compound, space group, system, functional, remark, formation energy [eV]
Co4NiSi10, "P-1, no. 2", "neutral V_Si (site 5 of 5), supercell size: 30 atoms, reference: pure elements", DFT-r2SCAN, doubtful: it includes the strain energy of another functional's geometry, 2.53
wurtzite HgS, -, "neutral Hg_S, supercell size: 36 atoms, chemical potential limit: S-rich", PET-OMAD-S (machine-learned potential), -, 1.81
Cd3SSeTe, "P3m1, no. 156", "neutral Se_i, supercell size: 24 atoms, reference: pure elements", DFT-r2SCAN, doubtful: it includes the strain energy of another functional's geometry, 1.12
Sn3GeO8, "Immm, no. 71", "neutral Ge_Sn (site 2 of 2), supercell size: 24 atoms, reference: pure elements", DFT-r2SCAN, doubtful, 0.61
ThCu2Si2, I4/mmm, "neutral Cu vacancy, 25-atom cell, from the pure elements", MACE-MPA-0 (machine-learned potential), -, 1.04
PbSi4C5, R3m, "neutral Si vacancy (site 2 of 4), 30-atom cell, from the pure elements", DFT-PBE, -, 0.86
TaWMoP3, "P3m1, no. 156", "neutral Ta_Mo, supercell size: 24 atoms, reference: pure elements", PET-OMat-S (machine-learned potential), -, -0.38
MgGeTi2O6, "R3, no. 146", "neutral V_Mg, supercell size: 40 atoms, reference: pure elements", MACE-MPA-0 (machine-learned potential), -, 2.49
In2Al3AsSb4, Cm, "neutral Sb vacancy (site 2 of 4), 30-atom cell, from the pure elements", PBEsol+D3, doubtful: it includes the strain energy of another functional's geometry, 3.35
α-MnTe, -, "neutral N_i, supercell size: 36 atoms, chemical potential limit: Mn-rich", DFT-r2SCAN, doubtful: it includes the strain energy of another functional's geometry, 2.57
Ge7Si3, "Cm, no. 8", "neutral Ge_i, supercell size: 30 atoms, chemical potential limit: Si-rich", DFT (LDA), doubtful: it includes the strain energy of another functional's geometry, 3.16
Sr2TiNbO6, "Fm-3m, no. 225", "neutral V_Sr, supercell size: 30 atoms, reference: pure elements", optB88-vdW, doubtful: it includes the strain energy of another functional's geometry, 4.16